LiBSe2 [I-42d]; MACE-MPA-0 (machine-learned potential); elastic constant C44: 36.27 GPa; Hill-averaged Poisson ratio: 0.301; polycrystalline longitudinal elastic wave velocity vl: 4.767 km/s; polycrystalline transverse sound velocity: 2.545 km/s; Debye temperature from elastic constants: 322.3 K
AlNiF6 [R-3]; PET-OMat-S (machine-learned potential) (remark: doubtful: the cell is unstable against strain in DFT); elastic constant C44: 75.79 GPa; Hill-averaged Poisson ratio: 0.108; polycrystalline longitudinal elastic wave velocity vl: 5.804 km/s; polycrystalline transverse sound velocity: 3.847 km/s; Debye temperature from elastic constants: 555.2 K
Sc2OS [R-3m]; SevenNet-l3i5 (machine-learned potential); elastic constant C44: 91.17 GPa; Hill-averaged Poisson ratio: 0.248; polycrystalline longitudinal elastic wave velocity vl: 7.280 km/s; polycrystalline transverse sound velocity: 4.212 km/s; Debye temperature from elastic constants: 577.7 K
BiCa2Br [R-3m]; PET-MAD-S 1.6 (machine-learned potential); elastic constant C44: 16.63 GPa; Hill-averaged Poisson ratio: 0.262; polycrystalline longitudinal elastic wave velocity vl: 3.234 km/s; polycrystalline transverse sound velocity: 1.837 km/s; Debye temperature from elastic constants: 190.4 K
chalcopyrite AgAlSe2 [I-42d]; DFT-r2SCAN; elastic constant C44: 21.44 GPa; Hill-averaged Poisson ratio: 0.365; polycrystalline longitudinal elastic wave velocity vl: 4.102 km/s; polycrystalline transverse sound velocity: 1.893 km/s; Debye temperature from elastic constants: 218.4 K
TlAgNa2Br6 [R3]; PET-OMat-S (machine-learned potential); elastic constant C44: 6.01 GPa; Γ-point frequency of the computational cell's topmost phonon branch: 140.2 1/cm; Hill-averaged Poisson ratio: 0.371; polycrystalline longitudinal elastic wave velocity vl: 2.577 km/s; polycrystalline transverse sound velocity: 1.167 km/s; Debye temperature from elastic constants: 124.8 K
ZnIn2Ba3 [P4/mmm]; PET-OMAD-S (machine-learned potential); elastic constant C44: 20.00 GPa; Hill-averaged Poisson ratio: 0.266; polycrystalline longitudinal elastic wave velocity vl: 2.768 km/s; polycrystalline transverse sound velocity: 1.563 km/s; Debye temperature from elastic constants: 158.3 K
GaIn5As3P3 [P3m1]; DFT-PBEsol; elastic constant C44: 26.86 GPa; Hill-averaged Poisson ratio: 0.291; Vickers hardness HV from an empirical formula: 4.526 GPa; polycrystalline longitudinal elastic wave velocity vl: 4.448 km/s; polycrystalline transverse sound velocity: 2.415 km/s; Debye temperature from elastic constants: 271.2 K
AlGa2BAs4 [P-42m]; PET-OMAD-S (machine-learned potential); elastic constant C44: 51.78 GPa; Hill-averaged Poisson ratio: 0.266; Vickers hardness HV from an empirical formula: 6.300 GPa; polycrystalline longitudinal elastic wave velocity vl: 5.171 km/s; polycrystalline transverse sound velocity: 2.920 km/s; Debye temperature from elastic constants: 354.9 K
PbGe7 [I-42m]; PET-OMat-S (machine-learned potential); elastic constant C44: 41.87 GPa; Hill-averaged Poisson ratio: 0.228; polycrystalline longitudinal elastic wave velocity vl: 4.054 km/s; polycrystalline transverse sound velocity: 2.406 km/s; Debye temperature from elastic constants: 267.3 K
Ti2PtPdIn2 [P-6m2]; MACE-MPA-0 (machine-learned potential); elastic constant C44: 16.20 GPa; Hill-averaged Poisson ratio: 0.390; polycrystalline longitudinal elastic wave velocity vl: 3.966 km/s; polycrystalline transverse sound velocity: 1.687 km/s; Debye temperature from elastic constants: 218.8 K
kesterite ZnAg2SiS4; PET-MAD-S 1.6 (machine-learned potential); elastic constant C44: 16.38 GPa; Γ-point frequency of the computational cell's topmost phonon branch: 473.4 1/cm; Hill-averaged Poisson ratio: 0.387; polycrystalline longitudinal elastic wave velocity vl: 4.360 km/s; polycrystalline transverse sound velocity: 1.872 km/s; Debye temperature from elastic constants: 229.0 K
In2MgP2 [P6_3/mmc]; PET-OMat-S (machine-learned potential); elastic constant C44: 18.54 GPa; Hill-averaged Poisson ratio: 0.292; polycrystalline longitudinal elastic wave velocity vl: 4.459 km/s; polycrystalline transverse sound velocity: 2.415 km/s; Debye temperature from elastic constants: 280.7 K
In2GeS [I-42d]; DFT-PBEsol; elastic constant C44: 28.72 GPa; Γ-point frequency of the computational cell's topmost phonon branch: 241.5 1/cm; Hill-averaged Poisson ratio: 0.316; polycrystalline longitudinal elastic wave velocity vl: 3.925 km/s; polycrystalline transverse sound velocity: 2.034 km/s; Debye temperature from elastic constants: 224.7 K
AgYS2 [P-42_1m]; PET-MAD-S 1.6 (machine-learned potential); elastic constant C44: 30.98 GPa; Hill-averaged Poisson ratio: 0.297; polycrystalline longitudinal elastic wave velocity vl: 4.816 km/s; polycrystalline transverse sound velocity: 2.589 km/s; Debye temperature from elastic constants: 307.5 K
ordered Cd0.5Hg0.5S0.25Te0.75 [P3m1]; DFT-PBEsol; elastic constant C44: 11.26 GPa; Hill-averaged Poisson ratio: 0.365; polycrystalline longitudinal elastic wave velocity vl: 3.004 km/s; polycrystalline transverse sound velocity: 1.384 km/s; Debye temperature from elastic constants: 146.3 K
IrCr3Zr2 [R-3m]; SevenNet-l3i5 (machine-learned potential); elastic constant C44: 42.38 GPa; Hill-averaged Poisson ratio: 0.386; polycrystalline longitudinal elastic wave velocity vl: 5.092 km/s; polycrystalline transverse sound velocity: 2.196 km/s; Debye temperature from elastic constants: 295.2 K
NbTi2Mo5 [I4/mmm]; PET-OMAD-S (machine-learned potential); elastic constant C44: 33.17 GPa; Hill-averaged Poisson ratio: 0.390; polycrystalline longitudinal elastic wave velocity vl: 5.379 km/s; polycrystalline transverse sound velocity: 2.286 km/s; Debye temperature from elastic constants: 308.6 K
InBi2ScO6 [R3]; MACE-MPA-0 (machine-learned potential); elastic constant C44: 35.01 GPa; Hill-averaged Poisson ratio: 0.307; polycrystalline longitudinal elastic wave velocity vl: 4.169 km/s; polycrystalline transverse sound velocity: 2.200 km/s; Debye temperature from elastic constants: 299.6 K
Ti4WCo3 [P4/mmm]; EAM (force field); elastic constant C44: 91.73 GPa; Hill-averaged Poisson ratio: 0.346; polycrystalline longitudinal elastic wave velocity vl: 5.270 km/s; polycrystalline transverse sound velocity: 2.557 km/s; Debye temperature from elastic constants: 347.4 K
ZnLaN [P4_2/mmc]; MACE-MPA-0 (machine-learned potential); elastic constant C44: 30.85 GPa; Hill-averaged Poisson ratio: 0.315; polycrystalline longitudinal elastic wave velocity vl: 4.346 km/s; polycrystalline transverse sound velocity: 2.258 km/s; Debye temperature from elastic constants: 288.0 K
InCdCaNaBr6 [R3]; MACE-MPA-0 (machine-learned potential); elastic constant C44: 8.46 GPa; Γ-point frequency of the computational cell's topmost phonon branch: 171.4 1/cm; formation energy referenced to the R3 phases of NaCa2InBr6 and NaCd2InBr6: 7.149 meV/atom; Hill-averaged Poisson ratio: 0.340; polycrystalline longitudinal elastic wave velocity vl: 2.841 km/s; polycrystalline transverse sound velocity: 1.399 km/s
Ti2NbC2N [P3m1]; MACE-MPA-0 (machine-learned potential); elastic constant C44: 205.3 GPa; Hill-averaged Poisson ratio: 0.237; polycrystalline longitudinal elastic wave velocity vl: 9.370 km/s; polycrystalline transverse sound velocity: 5.499 km/s; Debye temperature from elastic constants: 831.7 K
ZnPd2Hf3 [P4mm]; MACE-MPA-0 (machine-learned potential); elastic constant C44: 61.30 GPa; Hill-averaged Poisson ratio: 0.373; polycrystalline longitudinal elastic wave velocity vl: 3.789 km/s; polycrystalline transverse sound velocity: 1.707 km/s; Debye temperature from elastic constants: 217.5 K
SnIrMgLi [F-43m]; DFT-HSE06; elastic constant C44: 83.73 GPa; Hill-averaged Poisson ratio: 0.302; polycrystalline longitudinal elastic wave velocity vl: 4.548 km/s; polycrystalline transverse sound velocity: 2.423 km/s; Debye temperature from elastic constants: 319.4 K
InAgCdCa [F-43m]; DFT-PBEsol; elastic constant C44: 34.11 GPa; Hill-averaged Poisson ratio: 0.348
InCuSiSe4 [I-4]; PET-MAD-S 1.6 (machine-learned potential); elastic constant C44: 31.91 GPa; Hill-averaged Poisson ratio: 0.273; polycrystalline longitudinal elastic wave velocity vl: 3.662 km/s; polycrystalline transverse sound velocity: 2.045 km/s; Debye temperature from elastic constants: 231.1 K
NbTaRuC [P-6m2]; PET-OMAD-S (machine-learned potential); elastic constant C44: 53.49 GPa; Hill-averaged Poisson ratio: 0.332; polycrystalline longitudinal elastic wave velocity vl: 5.610 km/s; polycrystalline transverse sound velocity: 2.811 km/s; Debye temperature from elastic constants: 394.0 K
W2Sr3O9 [R-3m]; DFT-PBEsol; elastic constant C44: 51.63 GPa; Γ-point frequency of the computational cell's topmost phonon branch: 888.3 1/cm; Hill-averaged Poisson ratio: 0.272; polycrystalline longitudinal elastic wave velocity vl: 5.377 km/s; polycrystalline transverse sound velocity: 3.011 km/s; Debye temperature from elastic constants: 428.3 K
Rh2LaCa [P4/mmm]; DFT-PBEsol; elastic constant C44: 14.92 GPa; unscreened plasma energy averaged over polarisation directions: 4.684 eV; ħω_p,ab: 4.470 eV; bare c-axis plasma frequency ωp,c: 5.084 eV; ⟨ρλ⟩ (orientational average): 12.70 10⁻¹⁶ Ω m²; basal-plane ρλ: 12.49 10⁻¹⁶ Ω m²
ordered Ge0.4Sn0.6S0.8Se1.2 [P3m1]; PET-OMat-S+D3(BJ) (machine-learned potential); elastic constant C44: 7.49 GPa; Hill-averaged Poisson ratio: 0.303
InSbS4 [I-4]; PET-OMat-S (machine-learned potential); elastic constant C44: 8.71 GPa; Hill-averaged Poisson ratio: 0.264; polycrystalline longitudinal elastic wave velocity vl: 2.362 km/s; polycrystalline transverse sound velocity: 1.337 km/s; Debye temperature from elastic constants: 141.0 K